First-principles data

[HSE06] Co2Pt, thin film exposing the (001) face, ca. 11 Å thick: work function = 4.80 eV
[r2SCAN] Co2PdNi2 (110) surface (space group No. 139), 5.4 Å slab: work function = 4.76 eV